DFT results

With PBEsol, we obtain for the (11-20) face of Ni2Ag2In5Bi intermetallic [P3m1] (6.8 Å thick film) a γ_surf of 0.66 J/m^2.
With r2SCAN+SOC, we obtain for a substitutional lanthanum impurity at the calcium site in CaRhAl5 intermetallic [P4/mmm] (on 1 of 4 sublattice sites) a N(E) within ~0.4 eV of E_F of 0.301 states/eV per atom.
Calculations on a thin film exposing the (001) face of Ir2In5 intermetallic (about 11 Å thick, with zinc in place of the outermost indium) with HSE06 yield an electron work function of 4.33 eV.
With r2SCAN+SOC, we obtain for W2Mo2Si6GeC9 [Pm] (two dopants in close proximity) (remark: doubtful: it includes the strain energy of another functional's geometry) an E_int of the pair (< 0 for attraction) of -1.065 eV.
Calculations on barium silver hafnium selenide (BaAg2HfSe4) [I222] with SCAN (remark: doubtful: it includes the strain energy of another functional's geometry) yield a formation energy from the elements of -1.15 eV atom⁻¹.
Calculations on the (0001) face of yttrium bismuth oxide (YBiO3) [R-3] (9.8 Å thick film) with SevenNet-l3i5 (machine-learned potential) yield a γ_surf of 0.79 J/m^2.
Measurements on undoped HgSe (F-43m) find a band gap of 0.0 eV (zero-gap material). With HISS, we obtain for a substitutional germanium impurity at the mercury site in tiemannite (HgSe) (on 1 of 16 sublattice sites) a calculated widest band gap in the vicinity of the Fermi level of 0.616 eV and a calculated occupied-unoccupied gap of 0.616 eV.
Calculations on the (10-11) face of Pt2Sn3 intermetallic [R-3c] (5.6 Å thick film) with PET-OMat-S (machine-learned potential) yield a γ_surf of 0.63 J/m^2.